First-principles data

Task: estimate the DFT-r2SCAN result for an O atom (bonded to 2 In and 1 Zn; 3.71 Å from the defect) at an O vacancy (charge 0; the missing O was bonded to 1 In and 3 Zn; nearest metals Zn at 1.9 Å, In at 2.2 Å, Zn at 2.3 Å, Zn at 2.3 Å and In at 3.3 Å) in amorphous In-Zn oxide (In:Zn = 2:1) (remark: such values missed their lab check; a learned potential made the glass; includes a lasting rearrangement of the glass).
Answer: C_Q(¹⁷O) 4.40 MHz and quadrupole asymmetry parameter η 0.70

Q: What does r2SCAN on HSE06 geometries give for the Hf_Al–Mg_Al complex in sapphire (alumina) (charge -1, spin 1/2, about C3 symmetry, nucleus: Al with 6 O at 1.86 to 1.99 Å, 3.73 Å from the atom with the most spin)?
A: The ²⁷Al nuclear quadrupole coupling constant (NQCC) is 2.56 MHz and the site spin magnetisation (Voronoi-cell integration) is 0.014 electrons.

Q: What does PBEsol on r2SCAN geometries give for a Fe_V center in V2N (divanadium nitride) (P-31m, no. 162)?
A: The Fe site moment, m(Fe) is 1.59 μB.

Task: estimate the DFT-HSE06 result for substitutional Ti on the Si sublattice with added H, near the interface of HfO2/SiO2 on Si0.75Ge0.25(001) with the in-plane lattice constant of Si (interface 1 (upper (001) face of Si0.75Ge0.25 under SiO2), 3.2 Å into Si0.75Ge0.25) (remark: one site in one model; the passivant doesn't stay bonded at the defect).
Answer: total spin moment in charge state 0 1 μB and maximum on-site spin moment from Hirshfeld partitioning, on Ti, charge state 0 0.75 μB

Q: What does PBEsol ΔSCF on r2SCAN+rVV10 geometries give for an N atom (in C4H11NSi; bonded to 2 C and Si, and to Ru of the surface) of reacted SiH3(NEt2) (split into C4H11NSi (on O and Ru) and 2 × H (on Ru)) on (2×2)-O_hcp/Ru(0001) at θ_O = 0.25 (at a coverage of 0.99/nm²) (remark: not checked against measurements; other products may be lower)?
A: The core-level N 1s binding-energy shift (relative to N bonded to 2 C and Si in gaseous SiH3(NEt2), after adding the adsorbate-free surface's work function) is -0.11 eV.

Task: estimate the r2SCAN+rVV10 result for the reaction OH* + H* → H2O(g) (recombinative desorption) at an adatom and the nearest rest atom (N-H and Al-OH) on (0001)-oriented AlN with a surface that is 2×2 reconstructed with N adatoms and otherwise covered by adsorbed hydrogen (surface supercell of 1.00 nm²) (remark: the saddle may be that of another motion).
Answer: ZPE contribution to the activation energy 0.03 eV

Task: estimate the rev-vdW-DF2 result for atomic Ir adsorbed on Al/Ir-terminated IrAl(110) precovered with 3.9 I per nm² (A = 1.02 nm²).
Answer: d(Ir_ads–Al_surf), shortest 2.40 Å and shortest iridium-iridium bond from adsorbate to surface 2.88 Å

Task: estimate the RPBE on r2SCAN geometries result for Ca on W's site in W (Im-3m) (remark: not checked against measurements).
Answer: solution energy of Ca relative to bulk Ca 3.42 eV

Q: What does HSE06-D3(BJ)//r2SCAN+rVV10 give for the reaction O-GaMe2* + glycol → O-GaMe(OCH2CH2OH)* + CH4 (co-reactant's ligand exchange; following O-H* + GaMe3 → O-GaMe2* + CH4; the grafted Ga is bonded to one O and one OH of the surface) on OH-terminated α-cristobalite SiO2(101) with 4.9 OH nm⁻² as single silanols (simulation cell of area 1.63 nm²) (remark: r2SCAN+rVV10 missed its lab check on barriers)?
A: The activation energy Ea measured from the adsorbed state is 1.38 eV, the transition-state energy relative to the separated reactants is 0.15 eV and the reverse activation energy relative to the adsorbed products is 1.15 eV.

Task: estimate the optB86b-vdW on r2SCAN geometries result for a Bi_Mo center in Mo2C (dimolybdenum carbide) (Pbcn, no. 60) (chemical-potential range limited by precipitation of the pure elements or by vacancies forming spontaneously, without other compounds as competing phases) (remark: not checked against measurements).
Answer: Bi impurity formation energy in the Mo-rich limit, referenced to bulk Bi 5.22 eV and Bi impurity formation energy in the C-rich limit, referenced to bulk Bi 4.95 eV

Q: What does DFT-HSE06 give for an Al vacancy near the interface of Al2O3 on Al0.25Ga0.75N(0001) (6.0 Å into the Al0.25Ga0.75N from interface 1, the Ga face, (0001), of Al0.25Ga0.75N against Al2O3, at a site bonded to 4 N) (remark: one site in one model; a metastable level; the defect moves or rebonds away from this site; a broken-symmetry spin state; this method missed its lab check; includes rebonding)?
A: The vertical trap level above EV of Al0.25Ga0.75N, charge state +2 → +1 is 2.80 eV, the E_relax after vertical transition (+2 → +1) is 1.55 eV and the ΔQ (+2/+1) is 10.9 amu^½ Å.

Q: What does HSE06 on r2SCAN geometries give for a Zn atom (bonded to 4 O; 3.91 Å from the defect) at an O vacancy holding one H (charge -1; as H on metal; the missing O was bonded to 1 In and 3 Zn; nearest metals In at 1.7 Å, Zn at 1.9 Å, Zn at 2.0 Å, Zn at 2.2 Å and Zn at 3.1 Å) in In-Zn-O in the amorphous phase (In:Zn at. ratio 1:3) (remark: such values missed their lab check; a learned potential made the glass; it may ionize in a larger cell; metals trap two of the electrons, and in HSE06 such forms are almost never as stable as charge +1)?
A: The zinc-67 quadrupolar coupling C_Q is 13.2 MHz.

Q: What does HSE06+D3(BJ)//r2SCAN+rVV10 give for a cluster of 2 Bi atoms on a WS2 monolayer (lowest-energy structure found, unreacted with the surface) (remark: the same calculation in r2SCAN+rVV10 missed its lab check)?
A: The island binding energy per atom with respect to well-separated adatoms (> 0 if bound) is 1.06 eV, the detachment energy of one atom to an isolated adatom is 2.13 eV and the binding energy per atom relative to free atoms (positive = bound) is 1.58 eV.

Q: What does DFT-HSE06 give for a Hf_C center in C (carbon) (Fd-3m, no. 227) (charge -1, spin 1/2, about D2d symmetry, nucleus: C with 4 C at 1.51 to 1.54 Å, 5.07 Å from the atom with the most spin, mean of 8 alike)?
A: The isotropic HFCC for ¹³C is 4.96 MHz, the anisotropic ¹³C HFC A_aniso (A∥ = A_iso + 2A_aniso) is -0.05 MHz, the site spin magnetisation (Voronoi-cell integration) is 0.002 electrons and the l = 0 projected spin population in the atom's PAW sphere is 0.001 electrons.

Q: What does DFT-r2SCAN give for cleavage on the (100) plane of BeSe (F-43m) (cut between atomic planes 1.29 Å apart, with Se outermost on one side and Be on the other) (remark: not checked against measurements; may depend on the slab's thickness)?
A: The relaxed W_sep (1×1 cell, total for the two surfaces) is 5.06 J/m^2, the rigid decohesion energy (sum over both surfaces, no relaxation) is 5.15 J/m^2 and the unrelaxed cleavage energy per broken bond is 2.14 eV.

Task: estimate the RPBE result for Pt2Si (diplatinum silicide) (I4/mmm, no. 139) (under [001] uniaxial tensile stress) (remark: not checked against measurements; in r2SCAN an instability sets in before the peak).
Answer: engineering strain corresponding to the ideal tensile strength 37.5 %

Task: estimate the DFT-HSE06 result for a near-interfacial H_i defect in the SiO2-on-4H-SiC(11-20) structure (interface 1, site 6.8 Å inside 4H-SiC, bonding (1C, 1Si) at +1 and 4Si at -1) (remark: one site in one model; a metastable level; its depth differs with its charge; this method missed its lab check; includes rebonding).
Answer: ε_vert(0 → -1) − E_VBM of 4H-SiC 1.98 eV, E_relax after vertical transition (0 → -1) 0.74 eV, ε_vert(-1 → 0) − E_VBM of 4H-SiC 0.58 eV, E_relax after vertical transition (-1 → 0) 0.65 eV and ΔQ (0/-1) 3.4 amu^½ Å

Task: estimate the DFT-r2SCAN result for an O vacancy with added F near the interface of amorphous HfO2 on amorphous Al2O3 (1.9 Å into the amorphous HfO2 from interface 1) (remark: one site in one model; a metastable level in HSE06; the glass itself may hold the carrier; the same calculation in HSE06 missed its lab check).
Answer: (0/-1) charge transition level above the a-HfO2 VBM 3.64 eV

Q: What does r2SCAN+rVV10 give for a single Mn adatom on Cu(110)?
A: The d(ad–Cu), shortest, most stable site is 2.49 Å, the adsorption height at the most stable site, measured from the clean surface's topmost atom is 1.29 Å, the QTAIM (Bader) charge at the minimum-energy site is 0.58 e and the adatom local spin magnetic moment, magnitude, by Hirshfeld analysis at the energetically most favourable site is 4.69 μB.

Task: estimate the r2SCAN with semicore states result for a Ga atom (bonded to 5 O at 1.89 to 2.02 Å) (the higher in coupling of 2 such) in am-Ga2O3 (defect-free, melt-quenched sample 5) (remark: such values missed their lab check; a learned potential made the glass).
Answer: ⁷¹Ga quadrupole coupling C_Q (eQV_zz/h) 17.6 MHz

Task: estimate the rev-vdW-DF2 result for the elementary step SiH3N(CH3)2* → SiH2N(CH3)2* + H* on the Si termination of Mo3Si(110) at 16.3 nm⁻² O precoverage (A = 1.35 nm²) (remark: this method missed its lab check on clean surfaces' barriers; the surface itself rearranges; counts from the reactant's rearranged layer; the top may be too high, as its layer is in a higher form than the reactant's; the search may have missed a lower arrangement of the layer; may include a further rebuilding of the surface; any barrier to entering the layer is left out).
Answer: Ea,app (from the gas-phase reactant) -0.88 eV

Task: estimate the HSE06-D3(BJ)//r2SCAN+rVV10 result for the etch step (*As)2(*Br)2InBr → the surface without it + InBr3(g) (InBr3 leaving; once the site has reacted with 3 Br2) on clean In0.5Ga0.5As(110) surface (cell area 1.46 nm²) (remark: not checked against measurements; the alloy is an ordered stand-in).
Answer: reaction energy to the separated products 1.88 eV

Q: What does DFT-PBEsol give for migration of the complex of substitutional Sn and a vacancy on Ni sites along the Σ3 (111) symmetric tilt grain boundary about [1-10] in CsCl-structured NiAl (remark: not checked against measurements; a path might leave an antisite behind; a lower path may exist)?
A: The migration energy barrier in the [1-10] direction is 2.84 eV and the migration energy barrier in the [11-2] direction is 2.84 eV.

Task: estimate the DFT-r2SCAN result for a Ga atom (bonded to 4 O; 2.27 Å from the defect) at interstitial H (charge -1; as a hydroxyl; nearest metals Ga at 2.3 Å, Zn at 2.6 Å, In at 2.7 Å, Ga at 2.8 Å and In at 2.8 Å) in amorphous indium gallium zinc oxide with an atomic ratio of In:Ga:Zn = 3:1:2 (remark: not checked against measurements; a learned potential made the glass; it may ionize in a larger cell; metals trap two of the electrons, and in HSE06 such forms are almost never as stable as charge +1; without the cell's charged background, about 0.2 eV higher per unit of positive charge; with the core hole its sign may differ).
Answer: initial-state ΔBE(Ga 1s) vs. the Ga mean in the defect-free film 0.52 eV and defect-induced initial-state shift in the Ga 1s binding energy of the same atom 0.39 eV

Task: estimate the r2SCAN+rVV10 result for 4-hydroxypent-3-en-2-one adsorbed on the bare Au(111) surface (molecular adsorption, coverage 0.86 nm⁻²) (remark: the real surface's reconstruction is left out).
Answer: surface preparation energy (distortion to the adsorption geometry) 0.01 eV, distortion energy of the adsorbate, E_dist,ads 0.02 eV, interaction energy of the strained adsorbate and surface in the distortion/interaction analysis -0.88 eV and Ec^nl contribution to E_ads -0.54 eV

Task: estimate the DFT-r2SCAN result for Ge on Zr's site next to Y on Zr's site in monoclinic ZrO2 (P21/c) (charge -1, atom: O with 1 Ge at 1.85 Å, 1 Zr at 2.15 Å and 1 Y at 2.29 Å, 1.8 Å from the defect).
Answer: ground-state partial charge on oxygen from Bader analysis -1.33 e and change in O Bader charge relative to the perfect crystal -0.03 e

Q: What does DFT-r2SCAN give for an O atom (bonded to 2 Ga and 2 Zn; 2.99 Å from the defect) at an O vacancy holding one H (charge -1; as H on metal; the missing O was bonded to 2 Ga and 2 Zn; nearest metals Zn at 1.8 Å, Zn at 2.2 Å, Ga at 2.7 Å, Ga at 3.1 Å and Ga at 3.4 Å) in amorphous In-Ga-Zn oxide (In:Ga:Zn = 1:3:6) (remark: not checked against measurements; a learned potential made the glass; it may ionize in a larger cell; metals trap two of the electrons, and in HSE06 such forms are almost never as stable as charge +1; without the cell's charged background, about 0.2 eV higher per unit of positive charge; with the core hole its sign may differ)?
A: The initial-state ΔBE(O 1s) vs. the O mean in the defect-free film is 0.73 eV and the defect-induced initial-state shift in the O 1s binding energy of the same atom is -0.10 eV.

Q: What does r2SCAN+rVV10 give for BN (boron nitride) (P63/mmc, no. 194) (layered hexagonal polymorph, sheared along [-12-10] on (10-10) planes, other stresses relaxed) (remark: on a k-mesh that may miss the band edges; past the first instability in r2SCAN+rVV10)?
A: The calculated band gap at 3.5% shear strain is 4.63 eV, the calculated band gap at 7% shear strain is 4.47 eV, the calculated band gap at 10.5% shear strain is 4.30 eV, the calculated band gap at 14% shear strain is 4.08 eV, the calculated band gap at 17.5% shear strain is 3.91 eV and the calculated band gap at 21% shear strain is 3.71 eV.

Task: estimate the PBEsol + harmonic transition-state theory on rescaled r2SCAN geometries and vibrations result for P migration by the interstitial mechanism in Ni2Al3 (P-3m1) (at rest P takes a site of Al and pushes that atom out, in the fastest direction, within the (001) plane, under 1 bar of P2, as if the solution stayed dilute and no compound formed) (remark: not checked against measurements; one saddle of the network is mostly a move of host atoms, with an assumed prefactor).
Answer: log10 permeability in atoms/(m·s) at 800 °C 16.2

Task: estimate the DFT-r2SCAN result for a N_O center in rutile tin dioxide (remark: this charge state isn't settled).
Answer: distance between N and its nearest neighbor O in the +5 charge state 1.24 Å and magnitude of the N displacement from its lattice site for defect charge +5 1.17 Å

Task: estimate the DFT-PBEsol result for polar orthorhombic (Pca21) HfO2 with Gd on 12.5% of the cation sites and compensating vacancies on 3.12% of the O sites (clamped to the polar phase's (111) plane at +2% biaxial strain, in its own lowest orientation, one quasi-random Hf28Gd4O62 cell) (remark: not checked against measurements).
Answer: shortest pseudocubic lattice parameter 5.112 Å, intermediate pseudo-cubic cell parameter 5.140 Å and longest pseudocubic lattice constant 5.280 Å

Task: estimate the DFT-r2SCAN result for the Al_Ge–Si_Ge complex in α-quartz germanium dioxide (P3121, no. 152) (charge state -1) (remark: such values missed their lab check).
Answer: O 1s BE shift vs. defect-free bulk in the initial-state approximation (single atom 2.9 Å from the defect centre, higher-valued of 2 environments at this distance) -0.88 eV, initial-state O 1s core-level binding energy shift relative to the pristine crystal for an atom 3.5 Å from the defect center -0.56 eV, initial-state Ge 2p core-level binding energy shift relative to the pristine crystal for an atom 3.5 Å from the defect center -0.51 eV, initial-state Ge 2p core-level binding energy shift relative to the pristine crystal for an atom 3.6 Å from the defect center -0.97 eV, Ge 2p binding energy shift from the defect-free crystal in the initial-state approximation, for one atom 3.8 Å from the defect centre (lower value of 2 site types at this distance) -0.98 eV and Ge 2p BE shift vs. defect-free bulk in the initial-state approximation (single atom 3.8 Å from the defect centre, higher-valued of 2 environments at this distance) -0.48 eV